Q: What does RPBE on r2SCAN+rVV10 geometries give for InSe monolayer, free-standing, with one top-side Se point vacancy and one V atom (remark: not checked against measurements; a trap on the path costs more to leave; from below, a trap on the path costs more to leave; leaving the opening costs more)?
A: The barrier to pass through the sheet from where it lands (from above) is 0.50 eV and the barrier to pass through the sheet from where it lands (from below) is 0.44 eV.

Q: What does PBEsol on HSE06 geometries give for interstitial Cd in diamond cubic Si (Fd-3m) (charge +1, spin 1/2, about Td symmetry, nucleus: Si with 4 Si at 2.34 to 2.35 Å, 4.88 Å from the atom with the most spin, mean of 4 alike) (remark: this charge is never the stable one; probably depends on the cell's size)?
A: The net spin on the atom (in its Voronoi cell) is 0.035 electrons.